DFT results

According to M11, tetrafluoromethane (CF4) (space group C2/c, monoclinic) has a calculated Eg (direct) of 17.45 eV.
At the r2SCAN+D3(BJ) level, C6H10S2 (space group P21/c, monoclinic) (ε_biax = +1.5% in the (001) plane) shows a calculated Eg (direct) of 3.742 eV.
According to GW (G0W0 from r2SCAN), CuAuAl2S4 (space group I-4, tetragonal) (pressure: 2 GPa) has a calculated Eg (direct) of 2.292 eV.
At the r²SCAN level, ramsdellite-type titania (under uniaxial strain of +1.5% in the [010] direction) shows a calculated Eg (direct) of 3.027 eV. In the lab, unstrained TiO2 (anatase, I41/amd) shows a smallest direct gap of 3.5 eV.